Computed values

transition state of the gas-phase protolysis Ir(MeCp)(chd) + CH3OH → Ir(CH3O)(chd) + MeCpH, singlet path; MeCpH: 1-methylcyclopentadiene, chd: 1,3-cyclohexadiene | ωB97X-D3(BJ) | interatomic distance R(Ir-C) of the cleaving bond 2.31 Å | breaking-bond Ir-C MBO 0.93 | interatomic distance R(H-O) of the cleaving bond 1.21 Å | breaking-bond H-O MBO 0.42 | forming Ir–O bond length 2.04 Å | Mayer's bond order for the nascent iridium-oxygen bond 0.47
intermediate of the gas-phase ligand exchange Ir(CH2CHCHCH2)Cp + AlH3 → IrH(CH2CHCHCH2) + AlH2Cp, singlet, with both the old and the new bonds | ωB97X-D3(BJ) | scissile Ir–C bond distance 2.30 Å | MBO of the Ir–C bond that breaks in the reaction 0.84 | scissile Al–H bond distance 1.86 Å | MBO of the Al–H bond that breaks in the reaction 0.44 | Ir–H separation for the bond created by the reaction 1.71 Å | iridium-hydrogen bond order from Mayer analysis for the bond that the reaction forms 0.48
the gas-phase ligand exchange IrCl(CO)3 + Zn(C2H5)2 → Ir(C2H5)(CO)3 + Zn(C2H5)Cl | ωB97X-D3(BJ) | Ir-C distance (new bond, first product) 2.15 Å | MBO of the newly formed Ir–C bond in product 1 0.77 | Hirshfeld charge of Ir in the first product -0.01 e | Zn–Cl internuclear separation for the new bond in the second-listed product 2.11 Å | Mayer bond order of the second product's new zinc–chlorine bond 1.02 | charge on the zinc centre in the second product by Hirshfeld partitioning 0.50 e
the gas-phase protolysis Ir(C2H4)2Cp + CH3OH → Ir(C2H4)2(CH3O) + CpH | ωB97X-D3(BJ) | r(Ir–C) of the reacting bond in the first reactant 2.19 Å | MBO of the reacting Ir–C bond in reactant 1 1.98 | first reactant's Hirshfeld charge on iridium 0.20 e | H–O bond length (reacting bond, second reactant) 0.96 Å | Mayer bond order (MBO) of the reactive H–O bond in the second reactant 0.98
gas-phase protolysis IrCp(CO)2 + HI → IrI(CO)2 + CpH | ωB97X-D3(BJ) | r(Ir–C) of the reacting bond in the first reactant 2.24 Å | MBO of the reacting Ir–C bond in reactant 1 1.81 | first reactant's Hirshfeld charge on iridium 0.04 e | H–I bond length (reacting bond, second reactant) 1.61 Å | Mayer bond order (MBO) of the reactive H–I bond in the second reactant 0.99
the transition state of the gas-phase protolysis Ir(EtCp)(cod) + HI → Ir(cod)I + EtCpH, singlet path; EtCpH: 1-ethylcyclopentadiene, cod: 1,5-cyclooctadiene | ωB97X-D3(BJ) | interatomic distance R(Ir-C) of the cleaving bond 2.20 Å | breaking-bond Ir-C MBO 1.85 | interatomic distance R(H-I) of the cleaving bond 2.41 Å | breaking-bond H-I MBO 0.27 | forming Ir–I bond length 4.03 Å | Mayer's bond order for the nascent iridium-iodine bond 0.10
transition state for formation of Ir(SiH$_{3}$)(CO)$_{3}$ and CH$_{3}$CHCH$_{2}$ from Ir(CH$_{2}$CHCH$_{2}$)(CO)$_{3}$ and SiH$_{4}$ by homogeneous vapor-phase silylation, singlet path, step 2 of 2 | ωB97X-D3(BJ) | scissile Ir–C bond distance 2.34 Å | MBO of the Ir–C bond that breaks in the reaction 0.46 | scissile H–Si bond distance 2.71 Å | MBO of the H–Si bond that breaks in the reaction 0.03 | Ir–Si separation for the bond created by the reaction 2.43 Å | iridium-silicon bond order from Mayer analysis for the bond that the reaction forms 0.78
gas-phase protolysis Ir(MeCp)(chd) + N2H4 → Ir(NH2NH)(chd) + MeCpH, MeCpH: 1-methylcyclopentadiene, chd: 1,3-cyclohexadiene | ωB97X-D3(BJ) | r(Ir–C) of the reacting bond in the first reactant 2.18 Å | MBO of the reacting Ir–C bond in reactant 1 2.12 | first reactant's Hirshfeld charge on iridium 0.15 e | H–N bond length (reacting bond, second reactant) 1.02 Å | Mayer bond order (MBO) of the reactive H–N bond in the second reactant 0.99
gas-phase silylation Ir(MeCp)(chd) + SiH4 → Ir(SiH3)(chd) + MeCpH, MeCpH: 1-methylcyclopentadiene, chd: 1,3-cyclohexadiene | ωB97X-D3(BJ) | r(Ir–C) of the reacting bond in the first reactant 2.18 Å | MBO of the reacting Ir–C bond in reactant 1 2.12 | first reactant's Hirshfeld charge on iridium 0.15 e | H–Si bond length (reacting bond, second reactant) 1.48 Å | Mayer bond order (MBO) of the reactive H–Si bond in the second reactant 0.96
the reactant complex of the gas-phase protolysis Ir(C2H4)2Cp + HI → Ir(C2H4)2I + CpH, singlet | ωB97X-D3(BJ) | scissile Ir–C bond distance 2.21 Å | MBO of the Ir–C bond that breaks in the reaction 1.98 | scissile H–I bond distance 1.64 Å | MBO of the H–I bond that breaks in the reaction 0.86 | Ir–I separation for the bond created by the reaction 4.11 Å | iridium-iodine bond order from Mayer analysis for the bond that the reaction forms 0.03
reactant complex of the gas-phase protolysis Ir(MeCp)(cod) + HCl → Ir(cod)Cl + MeCpH, singlet; MeCpH: 1-methylcyclopentadiene, cod: 1,5-cyclooctadiene | ωB97X-D3(BJ) | scissile Ir–C bond distance 2.19 Å | MBO of the Ir–C bond that breaks in the reaction 1.96 | scissile H–Cl bond distance 1.31 Å | MBO of the H–Cl bond that breaks in the reaction 0.87 | Ir–Cl separation for the bond created by the reaction 3.80 Å | iridium-chlorine bond order from Mayer analysis for the bond that the reaction forms 0.04
gaseous IrMeCl⁻, singlet, rearranged, anion of: chloro(methyl)iridium | ωB97X-D3(BJ) (remark: a ground state's spin is unsure) | Ir–C interatomic distance 1.825 Å | Ir–Cl interatomic distance 2.388 Å